Calculated properties

1. La2Ti2SiO9 (C2/m): HSE06 electron Fermi-surface complexity factor calculated with the HSE06 hybrid functional 5.4, HSE06 electron effective mass along the lightest direction 0.78 m_0, smallest HSE06 direct gap between the first and second conduction bands near the band edge 0.34 eV, assured electron Fermi-surface complexity factor Nv*K* at the HSE06 level 4.8, assured HSE06 electron DOS effective mass 5.96 m_0, minimum vertical separation between the two lowest conduction bands near the CBM (HSE06, up to 5 eV) 0.34 eV